single gas-phase pair of neutral P and Sr atoms, lowest electronic state found, classical scattering by the repulsive part of the potential, by centre-of-mass energy by scalar-relativistic CCSD(T) (remark: not checked against measurements) → σ_MT(E = 100 eV) 4.06 Å², σ_MT(E = 300 eV) 2.36 Å², σ_MT(E = 1000 eV) 1.11 Å², σ_MT(E = 3000 eV) 0.522 Å²